PBEsol gives NaYSSe (space group R3m) an electron effective mass m* of 0.51 m_0.
HSE06 predicts that SrRuFeO$_{6}$ (space group P312) has a ΔE$_{f}$ of -1.5 eV atom⁻¹.
mBEEF predicts that substitutional aluminum on the mercury site in AgHg$_{2}$InTe$_{4}$ (space group I$\bar{4}$2m) (1 in 8) has a calculated highest occupied to lowest unoccupied eigenvalue gap of 0.000 eV.
LDA+SOC predicts that the (110) surface of VMn2Ga (space group Fm-3m) (4.1 Å film) (remark: doubtful) has a density of states N(E) averaged over approximately E$_{F}$ ± 0.2 eV of 1.227 states/eV per atom, a largest local magnetic moment (spin contribution) of 2.965 Bohr magnetons and a maximum magnitude of the site-projected orbital moment of 0.029 Bohr magnetons.
PBEsol predicts that CrFe$_{3}$Sb$_{4}$(10$\bar{1}$0) surface (space group P$\bar{3}$m1) (6.8 Å film) has a surface energy per unit area of 1.4 J/m².
r2SCAN predicts that RbYTlInI6 (space group R3) has a C33 of 12.05 GPa, a C44 of 4.89 GPa, a mixing enthalpy with respect to R3 RbYIn$_{2}$I$_{6}$ and R3 RbYTl$_{2}$I$_{6}$ of -0.328 meV/atom, a Poisson's ratio from the Hill-averaged bulk and shear moduli of 0.403, an isotropic aggregate V$_{P}$ of 1.869 km s⁻¹ and a S-wave velocity of the polycrystalline material of 0.752 km s⁻¹.
MACE-MPA-0 (machine-learned potential) gives AgCu$_{5}$ (space group Amm2) a Hill-averaged shear modulus G$_{H}$ of 38.24 GPa, a Young's modulus (Voigt–Reuss–Hill average) of 103.7 GPa, a Poisson's ratio from the Hill-averaged bulk and shear moduli of 0.356, an isotropic aggregate V$_{P}$ of 4.363 km s⁻¹, a S-wave velocity of the polycrystalline material of 2.065 km s⁻¹ and an elastic Debye temperature θ$_{D}$ of 293.2 K.
r2SCAN gives the (100) surface of Ti5Cr (space group Cmmm) (4.5 Å film) a work function of 3.8 eV.